According to DFT-r2SCAN, Ti2CrCoRh2Al2 (P-4m2) has a 3d orbital population per Ti atom (occupied states) of 2.8, a Ti 3d-band center vs. EF (occupied states) of -2.46 eV, a 3d orbital population per Cr atom (occupied states) of 5.1, a Cr 3d-band center vs. EF (occupied states) of -2.40 eV, a 3d orbital population per Co atom (occupied states) of 7.9 and a Co 3d-band center vs. EF (occupied states) of -2.21 eV. At the DFT-r2SCAN level, Zn12Pd3Mn (P4/mmm) shows a 3d orbital population per Mn atom (occupied states) of 5.9, a Mn 3d-band center vs. EF (occupied states) of -2.81 eV, a 4d orbital population per Pd atom (occupied states) of 9.6, a Pd 4d-band center vs. EF (occupied states) of -3.58 eV, a 3d orbital population per Zn atom (occupied states) of 10 and a Zn 3d-band center vs. EF (occupied states) of -7.78 eV. At the DFT-r2SCAN level, NiRh6Ga (C2/m) shows a 3d orbital population per Ni atom (occupied states) of 8.7, a Ni 3d-band center vs. EF (occupied states) of -2.16 eV, a 4d orbital population per Rh atom (occupied states) of 8.2, a Rh 4d-band center vs. EF (occupied states) of -3.00 eV, a 4s orbital population per Ga atom (occupied states) of 1.1 and a Ga 4s-band center vs. EF (occupied states) of -7.57 eV. According to r²SCAN+U, Ag2VO8P2 (P21/c) has a 4d orbital population per Ag atom (occupied states) of 9.9, a mean energy of the filled silver 4d states measured from the valence band edge of -1.58 eV, a 3d orbital population per V atom (occupied states) of 3.0, a mean energy of the filled vanadium 3d states measured from the valence band edge of -3.17 eV, a 3p orbital population per P atom (occupied states) of 1.1 and a mean energy of the filled phosphorus 3p states measured from the valence band edge of -6.70 eV.